First-principles data

| crystal | space group | system | method | remark | result |
|---|---|---|---|---|---|
| hexagonal MoVS4 (molybdenum vanadium sulfide) | P-6m2, hexagonal | - | r²SCAN+rVV10 | - | electronic density of states near the Fermi level (within about 0.2 eV) 0.120 states/eV per atom; spin polarization P close to the Fermi level -51.55 %; highest spin magnetic moment among all atomic sites 0.999 μ_B |
| Sc2In2Al3N7 | R3m | -3% biaxial strain in the (0001) plane | CHGNet 0.3.0 (machine-learned potential) | - | mean atomic volume 10.2 A^3/atom |
| rhombohedral Mg3ScGaO6 (magnesium scandium gallium oxide) | R3m, rhombohedral | - | DFT-PBEsol | - | mean atomic volume 11.5 A^3/atom |
| LuGa2AlO6 | Cm | - | MACE-MPA-0+D3(BJ) (machine-learned potential) | without LO-TO splitting | highest Γ-point phonon frequency 806 cm^-1 |
| rhombohedral ZrNb3N4 (zirconium niobium nitride) | R-3m, rhombohedral | pressurized to 2 GPa | DFT-PBE | - | relative volume variation -0.674 % |
| orthorhombic PtNiSi2 (platinum nickel silicide) | Pmc2_1, orthorhombic | - | DFT-PBEsol | - | mean atomic volume 13.3 A^3/atom |
| trigonal Ge3Si | P3m1, trigonal | -1.2% [1-100] uniaxial strain | DFT-PBE | - | mean atomic volume 22.8 A^3/atom |
| orthorhombic Ga2AlN3 (gallium aluminum nitride) | Immm, orthorhombic | -0.5% [001] uniaxial strain | DFT-PBEsol | - | average electron effective mass 0.29 m₀ |
| hexagonal Bi2InGaO6 (bismuth indium gallium oxide) | P-6m2, hexagonal | same cell size and shape as Y2InGaO6 | DFT-r2SCAN | - | theoretical lowest direct bandgap 2.422 eV |
| rhombohedral Ge3SiC | R3m, rhombohedral | - | PET-OMat-S (machine-learned potential) | - | elastic stiffness coefficient c44 50.08 GPa; polycrystalline Poisson's ratio ν (Hill average) 0.235; empirically estimated Vickers hardness 7.914 GPa; polycrystalline P-wave velocity 5.683 km/s; speed of sound (shear waves, polycrystal) 3.346 km/s; Debye temperature (elastic) 418.9 K |
| Mg3CdO4 | C2/m | - | MACE-MPA-0 (machine-learned potential) | - | formation energy per atom -2.36 eV/atom |
| Ga2AlP3 | I-4m2 | on the lattice of Ga2AlAs3 | GW (G₀W₀@PBEsol) | - | theoretical lowest direct bandgap 1.990 eV |
| Mn2HgCd | Fm-3m | +2.4% uniaxial strain along [111] | DFT-PBE | - | electronic density of states near the Fermi level (within about 0.2 eV) 0.583 states/eV per atom; ⟨v_F⟩ 4.133 10⁵ m/s; highest spin magnetic moment among all atomic sites 3.792 μ_B; total energy per atom referenced to zero strain 4.220 meV per atom; uniaxial stress σ (positive in tension) 3.132 GPa |
| CuInS2 | - | sheet | DFT-PBE | - | ionization energy 5.67 eV |
| hexagonal rubidium iodide | P6_3/mmc, hexagonal | at 1 GPa, starting from the wurtzite structure | DFT-PBEsol | - | enthalpy with the P63/mmc phase taken as zero 101.3 meV per atom |
| Ga5AlP3Sb3 | R3 | on the lattice of Ga5AlAs3Sb3 | DFT-PBEsol | - | avg. NN distance r_NN 2.482 angstrom; average P-site bond length (4 nearest neighbors) 2.482 angstrom |